First-principles data

crystal, space group, case, method, remark, result
ScNi₂Al₂, P4/nmm, "Lu replacing Sc (Lu_Sc), 1 out of 8", DFT (PBEsol), -, substitutional energy -0.15 eV
SrAgSi, I-4m2, "neutral Sr vacancy (V_Sr) (next to 8 Ag and 4 Si), 30-atom cell, chemical potentials of the pure elements", HSE06 hybrid DFT, doubtful: it includes the strain energy of another functional's geometry, E_form 2.83 eV
TiIrGe, P-6m2, -, PET-MAD-S 1.6 (machine-learned potential), -, GH 53.45 GPa; Hill-averaged Young's modulus 144.2 GPa; elastic stiffness constant C11 296.5 GPa; elastic stiffness constant C12 216.3 GPa; elastic stiffness constant C13 50.95 GPa; elastic stiffness constant C33 255.8 GPa
ordered W₀.₇₅Mo₀.₂₅C, P-6m2, "neutral C vacancy (V_C) (next to 3 Mo and 3 W), 32-atom cell, chemical potentials of the pure elements", revTPSS, doubtful: it includes the strain energy of another functional's geometry, E_form 2.85 eV
SrGa₂O₄ (strontium gallate), Ama2, -, r2SCAN meta-GGA, -, unit-cell parameter a 8.590 Å; b 8.982 Å; unit-cell parameter c 5.317 Å
BaHfAsPO₈, Cm, -, mBEEF, doubtful: it includes the strain energy of another functional's geometry, mixing enthalpy with respect to C2/m BaHfP₂O₈ and C2/m BaHfAs₂O₈ 4.931 meV atom⁻¹
ScBr₃ (scandium bromide), R-3, "2D slab, 1 monolayer", HSE12, -, E_vac − E_VBM 8.30 eV
WInO4, C2/m, -, r2SCAN meta-GGA, -, cell volume per atom 12.0 A^3/atom
Ca₄H₂F₂Br₃Cl, Fmm2, -, r²SCAN+D3(BJ), -, ΔEf -2.57 eV/atom
Sr₂IrCoSi₂, P-4m2, "Fe replacing Ir (Fe_Ir), 1 out of 4", PET-OMat-S (machine-learned potential), -, substitutional energy 1.13 eV
CrB-type YGe(110), -, 15.8 Å thick, r2SCAN meta-GGA, -, E_surf 1.63 J m-2
TaNiB, Cmcm, -, SG4, -, calculated Eg 0.00 eV